At the r2SCAN+SOC level, Mo4C3 (space group R-3m) shows an average volume per atom of 11.4 Å³ per atom.
At the PET-OMAD-S (machine-learned potential) level, Ag2HgSnSSe3 (space group Cm) shows a bulk elastic modulus of 52 GPa.
At the DFT-r2SCAN level, KAcCl4 (space group Fd-3m) shows a total energy with respect to the P4/mmm-ordered phase of 40.80 meV atom⁻¹.
At the DFT-HSE06 level, CdBe4S3Te2 (space group Imm2) shows a calculated band gap Eg of 1.57 eV.